| Formula | Space group | System | Functional | Remark | Result |
|---|---|---|---|---|---|
| bare Si(100), with buckled dimers (p(2×2)) versus methylated amorphous SiO2 (a model of SiOCH), with 2.8 Si-CH3 and 1.4 OH per nm² | - | initial uptake of PH3 with no inhibitor, partial pressure of the precursor: 10 Pa | transition-state theory on r2SCAN+rVV10 (no better than guessing on published processes) | this method missed its lab check on sticking probabilities; first steps on ideal surfaces, not a film's selectivity; one patch of a glass that a learned potential made; the limits are for a further step that takes 1 s or no time; the slab may have a lower form; this approach missed its lab check on selectivity; uptake on bare Si may be too low | log10(uptake rate on bare Si / uptake rate on SiOCH) at 500 °C (lower bound) 18.4; log10(uptake rate on bare Si / uptake rate on SiOCH) at 600 °C (lower bound) 14.9; log10 uptake rate ratio (bare Si/SiOCH, 500 °C, upper bound) 20.1; log10 uptake rate ratio (bare Si/SiOCH, 600 °C, upper bound) 18.1 |
| cyclo[CH(SiCl)CHCHCHCH] adsorbed on Ni/Si-terminated NiSi(010) (axes b < a < c) | - | - | rev-vdW-DF2 | - | longest C–C bond in the adsorbed species 1.55 Å |
| the reaction CH2N* → CH2* + N* on N-terminated ε-TaN(10-11) | - | - | harmonic transition-state theory on rev-vdW-DF2 | this method missed its lab check on barriers | decadic logarithm of the forward rate coefficient in s⁻¹ at 200 °C -3.3; decadic logarithm of the forward rate coefficient in s⁻¹ at 300 °C -0.4; decadic logarithm of the forward rate coefficient in s⁻¹ at 400 °C 1.7; log10 of the backward rate constant in site⁻¹ s⁻¹ at 300 °C and unit coverages -5.0 |
| reaction GeH3(NH2)(g) → GeH3(g) + NH2(g) | - | - | CCSD(T)//ωB97X-D3(BJ) | not checked against measurements | BDE at 0 K 3.56 eV |
| bare Cu(111) | - | Sn atom (in Br2Sn; bonded to 2 Br, and to 3 Cu of the surface) of reacted SnBr4 (split into Br2Sn (on Cu) and 2 × Br (on Cu)), coverage 1.14 per nm² | r2SCAN+rVV10 | other products may be lower | shortest Sn–Br bond 2.91 Å; longest Sn–Br bond 2.92 Å; closest Sn–Cu contact distance to the surface 2.60 Å; d_max(Sn–Cu_surf) 2.90 Å; vertical distance above the highest heavy atom of the adsorbate-free surface 2.3 Å |
| H-terminated Ge(110) (one H per surface Ge atom) | - | etch step (*Ge)(*GeH)2GeH + H2O(g) → (*Ge)(*GeH)GeH(OH) + *GeH2 (H2O breaking the Ge-Ge chain bond), A_cell = 1.36 nm² | transition-state theory on rev-vdW-DF2//r2SCAN+rVV10 | r2SCAN+rVV10 missed its lab check on barriers | log10 of the reaction rate per free site in s⁻¹ from the gas phase at 1 Torr and 25 °C -23.9; log10 of the reaction rate per free site in s⁻¹ from the gas phase at 1 Torr and 250 °C -12.6; log10 of the reaction rate per free site in s⁻¹ from the gas phase at 1 Torr and 600 °C -6.4; log10(k/s⁻¹) for barrier crossing from the adsorbed state at 25 °C -17.3 |
| Cl-terminated Si(100)-(2×1), one Cl per surface dimer atom | - | SnCl4 adsorbed, in-plane cell area 1.18 nm² | transition-state theory on optB88-vdW//r2SCAN+rVV10 | not checked against measurements | log10 of the rate constant for non-dissociative desorption in s⁻¹ at 150 °C 12.1; log10 of the rate constant for non-dissociative desorption in s⁻¹ at 250 °C 12.9 |
| reaction SiCl2* → SiCl* + Cl* on Si-terminated ZrSi2(021) (axes c < a < b) | - | - | harmonic transition-state theory on RPBE//rev-vdW-DF2 | the saddle is mainly another motion than the bond's breaking | decadic logarithm of the forward rate coefficient in s⁻¹ at 200 °C 9.1; decadic logarithm of the forward rate coefficient in s⁻¹ at 300 °C 9.6; decadic logarithm of the forward rate coefficient in s⁻¹ at 400 °C 10.0; log10 of the backward rate constant in site⁻¹ s⁻¹ at 300 °C and unit coverages 3.0; log10 of the reaction probability per gas-surface collision at 300 °C 0.0 |
| gaseous dichlorobis(cyclopentadienyl)titanium (TiCp2Cl2) | - | Ti atom (bonded to 2 Cl and 10 C), free molecule | HSE06 ΔSCF on r2SCAN+rVV10 geometries | its calibration, in a metal, may not carry over; less sure for a transition metal in a compound | EB(Ti 2p3/2) (E_vac = 0, calibrated to one experimental line) 462.19 eV |
| threefold-coordinated Si atom bonded to two Si and one O, close to the Al2O3/Si(001) interface | - | 0.6 Å into the Si from interface 2, the lower (001) face of Si against Al2O3, total charge 0, reaction: Si• + H2 → Si-H + H | RPBE | one path at one site in one model; the released atom ends up bonded, not free; the same calculation in HSE06 missed its lab check | forward barrier height 0.79 eV |
| β-Ga2O3 (C2/m) with Ce on 4.17% of the Ga sites (1.6×10²¹ cm⁻³) | - | periodic array of neutral dopants, site beside 6 O, at the undoped r2SCAN lattice, site symmetry m | r2SCAN meta-GGA | not checked against measurements | mean linear strain ε_lin if the fixed-cell constraint were released 0.958 %; lattice strain along a if the cell were freed 0.947 %; lattice strain along b if the cell were freed 1.310 %; lattice strain normal to a and b if the cell were freed 0.617 %; relative change in lattice parameter per unit dopant concentration 6.04 Å3; calculated bandgap shift caused solely by the dopants' lattice strain -0.228 eV |
| 2H-WSe2 | P63/mmc | Bi on W's site | HSE06 hybrid DFT | a charge may not be stable; this method missed its lab check | lowest thermodynamically stable charge state -2 e |
| tetragonal yttrium cobalt silicide YCo2Si2 | I4/mmm | r2SCAN-optimized geometry | DFT (PBEsol) | - | Fermi velocity averaged over the Fermi surface 4.37 ×10⁵ m/s |
| AB-type thermal ALD process for Rh on Rh(211) (A = Rh(C2H4)2(acac), B = O2) | - | doses: 10 Pa for 2 s then 100 Pa for 10 s, with 5 s purges, acac: acetylacetonate | a mean-field microkinetic model on rev-vdW-DF2 (worse than guessing on published processes) | this model missed its lab check; every site acts as a step edge in the model; the model has no sink for the precursor's carbon, so any that stays limits growth; no sign that the precursor is stable; saturation is unsure, as dense layers rebuild the surface; rests on which adsorbates are assumed to crowd each other; the precursor may go on decomposing, so the real window may end far lower; the film may be impure | maximum deposition temperature within the ALD window, scanned from 50 to 400 °C 400 °C |
| neutral aqueous hydrolysis of Si(OH)3–NHCH3 (a cluster mimicking SiCN) at the Si–N bond | - | microsolvated by 3 additional waters, in pure water, associative channel | ωB97M-V/SMD//B3LYP-D4 | this method missed its lab check; in ωB97M-V/SMD it lies below a neighboring minimum, so is no barrier from that side | ΔG‡(TS1) vs. separated reactants (Si–O formation + H transfer, 25 °C) 49.8 kJ/mol; relative Gibbs energy of TS2 (2 H transfers, 25 °C, separated reactants = 0) 46.3 kJ/mol |
| SiH(NMe2)3 adsorbed on bare Cu2O(111) | - | non-dissociative adsorption, θ = 0.81 nm⁻² | rev-vdW-DF2//r2SCAN+rVV10 | not checked against measurements; at best metastable, as a reacted form is lower in r2SCAN+rVV10 | adsorption energy E_ads (negative = exothermic) -1.40 eV |
| the reaction CHC* → C2* + H* on Ru(0001) | - | - | RPBE//rev-vdW-DF2 | - | barrier height from the adsorbed reactant to the transition state 1.37 eV |
| a 3-atom Ti cluster on bare tetragonal W2N(001), of the β-Mo2N type | - | lowest flat-lying form | DFT (PBEsol) | the surface is metastable, as it has a lower form | min. d(Ti–Ti), intracluster 2.98 Å; closest contact with a surface N atom 1.91 Å; Σq_Bader over the cluster atoms 2.30 e; total Hirshfeld spin moment of the cluster 0.0 μB; adhesion energy from a single-point free-cluster reference at the supported geometry (positive if bound) 13.50 eV |
| Mo(110)-(2×1)-O (θ = 1/2, 3-fold hollow sites) | - | C atom (bonded to H, O and 2 C) of intact adsorbed iPrOH, adsorbed at an areal density of 0.89/nm² | PBEsol ΔSCF on r2SCAN+rVV10 geometries | - | C 1s core-level binding energy relative to EF (calibrated against one experimental peak) 286.76 eV |
| nitrogen-on-oxygen substitutional defect in amorphous indium-gallium-zinc oxide (In:Ga:Zn molar ratio of 3:1:2) | - | oxygen position formerly bound to one gallium (1.80 Å) and two indium atoms (2.07, 2.24 Å) | HSE06 hybrid DFT | a learned potential made the glass; not checked against measurements, and a related check on crystals missed; one site in one model | (−/+) charge transition level above the VBM 1.91 eV |
| alpha-Al2O3 | R-3c | N on O's site next to a vacancy of O, charge +1, C1 symmetry | PBEsol at r2SCAN's lattice | - | average N–Al bond length over 3 bonds to the defect N 1.860 Å |
| orthorhombic tantalum rhodium telluride TaRhTe4 | Pmn21 | structure optimized with r2SCAN, axes chosen so that c > b > a | HSE06 hybrid DFT | without dispersion, so weakly bound layers or chains may lie too far apart; its Fermi surface is small, so slight doping could change this greatly; this method found a gap on its coarse mesh, which may be false | G/A (ballistic) across (001) 0.00882 ×10¹⁵ S/m²; G/A (ballistic) across (100) 0.0415 ×10¹⁵ S/m²; G/A (ballistic) across (010) 0.00888 ×10¹⁵ S/m²; G/A (ballistic) across (110) 0.0399 ×10¹⁵ S/m²; G/A (ballistic) across (101) 0.0401 ×10¹⁵ S/m²; G/A (ballistic) across (011) 0.00870 ×10¹⁵ S/m² |
| the reaction SiH4* → SiH3* + H* on Si-terminated CoSi2(111) precovered with 16.1 Si per nm² | - | 1.12 nm² cell | optB88-vdW//rev-vdW-DF2 | not checked against measurements | ΔEr (each adsorbed species calculated separately) -0.90 eV |
| the aqueous reaction HF + SiF(NH2)3 → NH3 + SiF2(NH2)2 | - | undissociated molecules at 1 mol/L in pure water, no explicit solvent | r2SCAN-D4/SMD//B3LYP-D4 | checked against only a few measurements; the continuum hydrates HF too weakly | Gibbs free energy of reaction at 25 °C -90.4 kJ/mol |